Crystal & Symmetry & Case & Method & Remark & E$_{surf}$ [J/m²] \\
\hline
La$_{5}$YAg$_{4}$ & P4/mmm & (110) slab, t$_{film}$ = 10.6 Å & MS0 & doubtful: it includes the strain energy of another functional's geometry & 0.80 \\